* Rh3Al4 [R-3m], neutral rhodium vacancy (11-fold site), 28-atom cell, Rh-rich: r²SCAN+SOC (remark: doubtful: it includes the strain energy of another functional's geometry) ΔEf 2.24 eV